Computed values

When paired Y_Hf and V_O at the 180° DW on (010) in o-HfO2 (Pca2_1) (wall without tetragonal-mode reversal or polar-layer shift, moving with O kept inside its metal tetrahedron, one q = +1 complex per 53 Å² of wall, located at (0, 0, 0) and (-0.25, -0.25, -0.25) in the non-polar parent cell, 3-fold O site) is calculated with r2SCAN+rVV10 (remark: not checked against measurements), the Eb of the pristine domain wall (same wall area) is 0.264 eV.

When the O vacancy paired with Y replacing Hf at a head-to-tail 90° domain wall parallel to (011) in the ferroelectric o-phase (Pca21) of Hf0.5Zr0.5O2 (a twin that exchanges b and c, by the operation (a,c,b), cations ordered in planes that alternate along a, charge +1, defect at (0, 0, 0) and (0.25, -0.25, -0.25) of the non-polar parent's cell, 3-fold O site, one defect per 75 Å² of wall, wall moving with oxygen staying in its cation tetrahedron) is calculated with r2SCAN on r2SCAN+rVV10 geometries (remark: not checked against measurements), the Eb of the pristine domain wall (same wall area) is 0.054 eV.

We ran r2SCAN+rVV10 on Hf replacing Al at the 180° (21-30) DW in wurtzite-phase AlN (IDB* inversion boundary, one kink per 2½ unit cells, kink-migration step, biaxial strain of +4% ⊥ P, defect charge q = +1, one defect per 83 Å² of boundary) (remark: not checked against measurements) and found that its Eb of the pristine domain wall (same wall area) is 0.665 eV.

When Si replacing Al at the 180° (11-20) DW in wurtzite-phase AlN (armchair IDB with a defect of charge +1 per 107 Å² of wall, coherent flat-wall migration) is calculated with r2SCAN on r2SCAN+rVV10 geometries (remark: not checked against measurements), the Eb of the pristine domain wall (same wall area) is 2.048 eV.

When La in place of Hf paired with a vacancy of O at the 180° domain wall on (100) in polar orthorhombic (Pca21) Hf0.5Zr0.5O2 (with the tetragonal pattern reversed and the polar layers in register, cations ordered in planes that alternate along c, charge +1, defect at (0, 0, 0) and (0.25, -0.25, 0.25) of the non-polar parent's cell, 3-fold O site, one defect per 51 Å² of wall, wall moving with oxygen crossing the cation plane) is calculated with HSE06 on r2SCAN+rVV10 geometries (remark: not checked against measurements), the Eb of the pristine domain wall (same wall area) is 0.106 eV.

When a vacancy of O at the 180° domain wall on (010) in polar orthorhombic (Pca21) HfO2 (with the tetragonal pattern reversed and the polar layers in register, which is locally Pbca, charge +1, defect at (0.25, 0.25, 0.25) of the non-polar parent's cell, 4-fold O site, one defect per 53 Å² of wall, wall moving with oxygen crossing the cation plane) is calculated with LDA on r2SCAN+rVV10 geometries (remark: not checked against measurements), the Eb of the pristine domain wall (same wall area) is 0.840 eV.

We ran HSE06 on r2SCAN+rVV10 geometries on Gd impurity replacing Hf at the 180° DW on (100) in the polar o-phase (Pca2_1) of HfO2 (with the tetragonal pattern reversed and the polar layers in register, charge -1, defect at (0, 0, 0) of the non-polar parent's cell, one defect per 51 Å² of wall, wall moving with oxygen crossing the cation plane) (remark: not checked against measurements) and found that its Eb of the pristine domain wall (same wall area) is 0.097 eV.

We ran r2SCAN on r2SCAN+rVV10 geometries on Sr in place of Hf paired with a vacancy of O at the 180° domain wall on (010) in polar orthorhombic (Pca21) HfO2 (with the tetragonal pattern kept and the polar layers in register, charge 0, defect at (0, 0, 0) and (0.25, -0.25, -0.25) of the non-polar parent's cell, 3-fold O site, one defect per 53 Å² of wall, wall moving with oxygen staying in its cation tetrahedron) (remark: not checked against measurements) and found that its Eb of the pristine domain wall (same wall area) is 0.282 eV.

When polar orthorhombic Pca2₁ Hf0.5Zr0.5O2 with an O vacancy at the 180° domain wall on (010) (Pbca-like wall with tetragonal mode reversed and polar layers in registry, layered cation order along c, q = +2, defect at (0.25, 0.75, 0.25) in the nonpolar parent cell, 3-fold coordinated O site, one defect per 53 Å² of wall, wall motion with O passing through the cation plane) is calculated with HSE06 on r2SCAN+rVV10 geometries (remark: not checked against measurements), the Eb of the pristine domain wall (same wall area) is 0.849 eV.

We ran LDA on r2SCAN+rVV10 geometries on Si replacing Zn at the 180° (21-30) DW in wurtzite-phase ZnO (kinked IDB*, kink spacing 2½ cells, migrating by kink motion, charge state +2, one defect per 89 Å² of wall) (remark: not checked against measurements) and found that its Eb of the pristine domain wall (same wall area) is 0.524 eV.

When paired La_Hf and V_O at the 180° DW on (010) in o-HfO2 (Pca2_1) (wall without tetragonal-mode reversal or polar-layer shift, moving with O kept inside its metal tetrahedron, one q = +1 complex per 53 Å² of wall, located at (0, 0, 0) and (0.25, -0.25, 0.25) in the non-polar parent cell, 3-fold O site) is calculated with r2SCAN+rVV10 (remark: not checked against measurements), the Eb of the pristine domain wall (same wall area) is 0.264 eV.

We ran r2SCAN+rVV10 on Li in place of Zn at the 180° domain wall on (11-20) in wurtzite ZnO (the armchair inversion boundary, charge -1, one defect per 116 Å² of wall, wall moving held flat) (remark: not checked against measurements) and found that its Eb of the pristine domain wall (same wall area) is 0.975 eV.